Q: What does r²SCAN give for the lithium strontium rhenium nitride LiSr2ReN4 (P21/m, No. 11)?
A: The magnetic moment is 0.00 μ_B/atom.